Simulation summary

r²SCAN+rVV10//rev-vdW-DF2 predicts that cyclo[CH2CH2CH2CH2CH2] adsorbed on Al/Ru-terminated RuAl(110) (remark: the same calculation in rev-vdW-DF2 missed its lab check on binding energies; the slab's lower magnetic state isn't used) has a Gibbs free energy change on adsorption (harmonic) at 200 °C and 10 Pa of 0.37 eV, a Gibbs free energy change on adsorption (harmonic) at 300 °C and 10 Pa of 0.62 eV and a Gibbs free energy change on adsorption (harmonic) at 400 °C and 10 Pa of 0.86 eV.